Calculated properties

clean β-Si3N4(0001) slab, N atom (in C6H14NSi; bonded to 2 C and Si) of reacted SiH3(NiPr2) (split into C6H14NSi (on N and Si), H (on Si) and 2 × H (on N)), areal coverage of 0.67 per square nanometer / PBEsol ΔSCF on r2SCAN+rVV10 geometries (remark: its lab check passed, but had no case like this; the surface is metastable, as it has a lower form; other products may be lower) / N 1s BE (vs. E_vac of the adsorbate-free surface, one-point calibration to experiment): 403.61 eV / XPS chemical shift of N 1s from the substrate component: 0.80 eV